First-principles data

Crystal	Case	Functional	Remark	Base-10 logarithm of the defect diffusivity in cm²/s at 100 °C in the +1 charge state	Base-10 logarithm of the defect diffusivity in cm²/s at 200 °C in the +1 charge state	Base-10 logarithm of the defect diffusivity in cm²/s at 300 °C in the +1 charge state	Base-10 logarithm of the defect diffusivity in cm²/s at 400 °C in the +1 charge state
a-InGaZnO4 (cooled at 3 K/ps) with interstitial H	structure 3, 168 atoms per cell	HSE06 (relaxed in HSE06) + transition-state theory with r2SCAN prefactors	a learned potential made the glass; the activation energy is too high, to judge by measurements	-16.8	-13.7	-11.7	-10.2